{"formula": "CH3C(CH)CH* → CH3CCH* + CH* on Al/Ni-terminated NiAl(110)", "xc": "rev-vdW-DF2", "remark": "not checked against measurements", "reaction energy with each species adsorbed separately [eV]": 0.14}
{"formula": "Al(C2H5)Br_ad → Al(C2H5)_ad + Br_ad on Al-terminated γ-TiAl (110)", "xc": "rev-vdW-DF2", "remark": "this method puts whole depositions too far uphill", "reaction energy with each species adsorbed separately [eV]": 0.09}
{"formula": "decomposition of adsorbed SiIOC(CH3)(CHC(CH3)(O)) to adsorbed SiOC(CH3)(CHC(CH3)(O)) and an adsorbed iodine atom on the silicon-terminated (011) surface of RhSi in the MnP structure (indexed with b < a < c)", "xc": "optB88-vdW//rev-vdW-DF2", "remark": "not checked against measurements", "reaction energy with each species adsorbed separately [eV]": 0.49}
{"formula": "the reaction CHCHC* → CHC* + CH* on Ir(111)", "xc": "r2SCAN+rVV10//rev-vdW-DF2", "remark": "not checked against measurements", "reaction energy with each species adsorbed separately [eV]": -0.08}
{"formula": "α-cristobalite SiO2(101) surface with a single-silanol density of 4.9 nm⁻²", "case": "reaction O-Sn(NMe2)3* + OH → O-Sn(NMe2)2(OH)* + NMe2 (ligand's substitution by a radical; following O-H* + Sn(NMe2)4 → O-Sn(NMe2)3* + HNMe2; the grafted Sn is bonded to one O of the surface), 1.63 nm² cell", "xc": "ωB97M-V//r2SCAN+rVV10", "remark": "not checked against measurements", "net reaction energy including product desorption, from separated reactants to separated products [eV]": -1.20, "best-site reaction energy including product desorption, from separated reactants to separated products (best of the sites found) [eV]": -1.32, "reaction energy ΔE, separated reactants → adsorbed products (before desorption) [eV]": -1.83, "energy of desorption of the gaseous product [eV]": 0.63}
{"formula": "Si(111):H (1 H per top Si)", "case": "etch step (*Si)3Si• + SF4(g) → (*Si)3SiF + SF3(g) (the dangling bond taking F from SF4), 1.15 nm² cell", "xc": "rev-vdW-DF2//r2SCAN+rVV10", "remark": "not checked against measurements; a structure isn't fully relaxed", "reaction energy ΔEr (free reactants → free products) [eV]": -1.74, "desorption energy E_des of the volatile product [eV]": 0.23}
{"formula": "amorphous Si3N4, surface groups: 4.3 NH2/nm² + 4.3 NH/nm²", "case": "reaction N-H* + AlHMe2 → N-AlMe2* + H2 (AlHMe2 = hydridodimethylaluminium), 1.16 nm² cell", "xc": "optB88-vdW//r2SCAN+rVV10", "remark": "not checked against measurements; its edge-sharing tetrahedra may be unusually reactive; one patch of a glass that a learned potential made; the slab has a lower form", "net reaction energy with reactants and products at infinite separation [eV]": -2.04}
{"formula": "the reaction cyclo[CCHCH(O)CHCHCH]* + O* → cyclo[CCCH(O)CHCHCH]* + OH* on Ru(10-15)", "xc": "RPBE//rev-vdW-DF2", "remark": "not checked against measurements", "reaction energy with each species adsorbed separately [eV]": -0.02}
{"formula": "PF3(a) → PF2(a) + F(a) on the Si-terminated (110) face of Mo3Si", "xc": "RPBE//rev-vdW-DF2", "remark": "not checked against measurements", "reaction energy with each species adsorbed separately [eV]": -0.20}
{"formula": "OH-covered amorphous InGaZnO4 (6.9 nm⁻²)", "case": "etch step HCl(g) → Cl (on 1 Ga) + H (on 1 O) (HCl splitting its H-Cl bond, starting over Zn and O), 1.16 nm² cell", "xc": "r2SCAN+rVV10", "remark": "not checked against measurements; one patch of a glass that a learned potential made; the surface is metastable, as it has a lower form", "energy change from the separated reactants to the product [eV]": -1.16}
{"formula": "elementary step AlHBr2* + * → AlHBr* + Br* on W(110)", "xc": "rev-vdW-DF2", "remark": "this method puts whole depositions too far uphill", "reaction energy with each species adsorbed separately [eV]": -0.62}
{"formula": "AlN(0001) with a mixed 3:1 NH2:NH3 termination, one group on every top Al atom", "case": "reaction N-H* + Ru(tmm)(CO)3 → N-Ru(CO)3(tmm·H)* (with one of the surface's NH2 pulled off it and onto the Ru in the product's settled form, so that the unit has no bond to the surface; Ru(tmm)(CO)3 = tricarbonyl(trimethylenemethane)ruthenium), 1.00 nm² cell", "xc": "r2SCAN+rVV10", "remark": "not checked against measurements; a product has no bond to the surface, and might desorb; other bonds change too; the polar slab has an unscreened field", "reaction energy to the adsorbed products relative to the separated reactants (annealed surface) [eV]": 1.47}
{"formula": "amorphous Al2O3", "case": "reaction Al-O + HF → Al-F + H-O of one molecule with one Al-O bond, at one 1.91 Å bond picked as typical, with the attacked Al bonded to 5 O, and the leaving O to 4 Al at angles of 91°, 92° and 156° to the bond", "xc": "r2SCAN on r2SCAN+rVV10 geometries", "remark": "the same calculation in r2SCAN+rVV10 missed its lab check on reaction energies; a learned potential made the glass; the search is unsure in glasses with a metal; the molecule splits at another bond first; the attacked bond doesn't fully break", "product-state energy with the free molecule plus empty glass as the zero of energy (negative = more stable) [eV]": 0.36}
{"formula": "splitting of surface-bound HCl into adsorbed chlorine and hydrogen atoms on Si-terminated tetragonal WSi2(112)", "xc": "RPBE//rev-vdW-DF2", "remark": "not checked against measurements", "reaction energy with each species adsorbed separately [eV]": -1.83}
{"formula": "reaction CH3C* → CH3* + C* on Si-terminated hexagonal MoSi2(10-11)", "xc": "RPBE//rev-vdW-DF2", "remark": "not checked against measurements", "reaction energy with each species adsorbed separately [eV]": -0.09}
{"formula": "reaction of adsorbed N,N'-diisopropylacetamidinate with adsorbed CH3OH to give adsorbed N,N'-diisopropylacetamidine and adsorbed CH3O on Co(0001)", "case": "HiPr-amd: N,N'-diisopropylacetamidine, iPr-amd: N,N'-diisopropylacetamidinate", "xc": "RPBE//rev-vdW-DF2", "remark": "not checked against measurements", "reaction energy with each species adsorbed separately [eV]": 0.03}